Formula	System	Functional	Remark	Lower end of the Rh–Rh bond-length range [angstrom]	Maximum bond distance r_max(Rh–Rh) [angstrom]	Substrate–adsorbate bond distance d(Rh–As) [angstrom]
bare Rh(111)	surface Rh atom (bonded to 9 Rh, and to As of the adsorbate; 0.1 Å above the adsorbate-free surface's top heavy atom) beside intact adsorbed AsH3, coverage 1.01 per nm²	r2SCAN+rVV10	at best metastable, as a reacted form is lower	2.70	2.73	2.34